Calculated properties

- O₂ on clean monoclinic HfO₂(001), molecularly adsorbed at 0.95 per nm²: r2SCAN+rVV10 (remark: the surface is metastable, as it has a lower form) adsorption-induced deformation energy of the surface 1.85 eV, adsorbate deformation energy 1.22 eV, adsorbate-surface interaction energy E_int at the adsorbed geometry -3.39 eV, adsorption energy contribution from nonlocal vdW correlation -0.20 eV, ΔZPE_ads 0.08 eV, largest harmonic wavenumber of the adsorbed species 941 cm-1
- Ta(NMe2)5 adsorbed on Ru(0001), with a quarter layer of O in hcp hollows (2×2), molecularly adsorbed at 0.99 per nm²: r2SCAN+rVV10 adsorption-induced deformation energy of the surface 0.03 eV, adsorbate deformation energy 0.32 eV, adsorbate-surface interaction energy E_int at the adsorbed geometry -2.34 eV, adsorption energy contribution from nonlocal vdW correlation -1.21 eV
- SiCl4 adsorbed on Co(0001), with a full layer of H in fcc hollows, coverage 1.19 per nm², intact: r2SCAN+rVV10 adsorption-induced deformation energy of the surface 0.00 eV, adsorbate deformation energy 0.00 eV, adsorbate-surface interaction energy E_int at the adsorbed geometry -0.42 eV, adsorption energy contribution from nonlocal vdW correlation -0.34 eV, ΔZPE_ads 0.01 eV, largest harmonic wavenumber of the adsorbed species 618 cm-1
- AlMe2Cl adsorbed on bare RuAl(110), coverage 1.00 per nm², intact: r2SCAN+rVV10 (remark: at best metastable, as a reacted form is lower in r2SCAN+rVV10) adsorption-induced deformation energy of the surface 0.27 eV, adsorbate deformation energy 1.42 eV, adsorbate-surface interaction energy E_int at the adsorbed geometry -3.90 eV, adsorption energy contribution from nonlocal vdW correlation -0.47 eV
- HCl at the mono-H-terminated Si(110) surface, one H per topmost Si, molecularly adsorbed at 0.80 per nm²: r2SCAN+rVV10 adsorption-induced deformation energy of the surface 0.00 eV, adsorbate deformation energy 0.00 eV, adsorbate-surface interaction energy E_int at the adsorbed geometry -0.14 eV, adsorption energy contribution from nonlocal vdW correlation -0.07 eV, ΔZPE_ads 0.02 eV, largest harmonic wavenumber of the adsorbed species 2829 cm-1
- single S atom adsorbed on an a-SiO₂ slab bearing 4.1 OH per square nanometre, adsorbate loading of 0.69 per nm²: r2SCAN+rVV10 (remark: one small patch, and a learned potential made the glass; the surface is metastable, as it has a lower form; a bond of the surface opens) adsorption-induced deformation energy of the surface 4.46 eV, adsorbate-surface interaction energy E_int at the adsorbed geometry -6.05 eV, adsorption energy contribution from nonlocal vdW correlation -0.13 eV, ΔZPE_ads 0.06 eV, largest harmonic wavenumber of the adsorbed species 855 cm-1
- MgCp2 adsorbed on bare CoSi2(111), ending in a Si-Co-Si trilayer, coverage 0.91 per nm², intact: r2SCAN+rVV10 (remark: partly dissociated, with a bond stretched by over 18%) adsorption-induced deformation energy of the surface 0.34 eV, adsorbate deformation energy 3.52 eV, adsorbate-surface interaction energy E_int at the adsorbed geometry -5.24 eV, adsorption energy contribution from nonlocal vdW correlation -0.77 eV
- Ru(acac)3 adsorbed on bare Mo(110), coverage 0.65 per nm², intact: r2SCAN+rVV10 (remark: partly dissociated, with a bond stretched by over 18%; at best metastable, as a reacted form is lower in r2SCAN+rVV10) adsorption-induced deformation energy of the surface 0.78 eV, adsorbate deformation energy 8.29 eV, adsorbate-surface interaction energy E_int at the adsorbed geometry -15.69 eV, adsorption energy contribution from nonlocal vdW correlation -1.88 eV
- SO₂(ads) on freestanding ML-MoS₂, molecularly adsorbed at 0.72 per nm²: r2SCAN+rVV10 adsorption-induced deformation energy of the surface 0.00 eV, adsorbate deformation energy 0.00 eV, adsorbate-surface interaction energy E_int at the adsorbed geometry -0.24 eV, adsorption energy contribution from nonlocal vdW correlation -0.16 eV, ΔZPE_ads 0.02 eV, largest harmonic wavenumber of the adsorbed species 1352 cm-1
- SiH₃(NiPr₂) on clean Ir(111), molecularly adsorbed at 0.98 per nm²: r2SCAN+rVV10 (remark: at best metastable, as a reacted form is lower in r2SCAN+rVV10) adsorption-induced deformation energy of the surface 0.00 eV, adsorbate deformation energy 0.02 eV, adsorbate-surface interaction energy E_int at the adsorbed geometry -0.95 eV, adsorption energy contribution from nonlocal vdW correlation -0.68 eV
- NF₃ on clean Pt(111), molecularly adsorbed at 0.94 per nm²: r2SCAN+rVV10 (remark: at best metastable, as a reacted form is lower in r2SCAN+rVV10) adsorption-induced deformation energy of the surface 0.04 eV, adsorbate deformation energy 0.00 eV, adsorbate-surface interaction energy E_int at the adsorbed geometry -0.38 eV, adsorption energy contribution from nonlocal vdW correlation -0.27 eV, ΔZPE_ads 0.02 eV, largest harmonic wavenumber of the adsorbed species 925 cm-1
- TiCp(OMe)3 adsorbed on hydroxylated α-Al2O3(0001), with 15.3 bridging OH per nm², coverage 0.73 per nm², intact: r2SCAN+rVV10 adsorption-induced deformation energy of the surface 0.12 eV, adsorbate deformation energy 0.12 eV, adsorbate-surface interaction energy E_int at the adsorbed geometry -1.26 eV, adsorption energy contribution from nonlocal vdW correlation -0.55 eV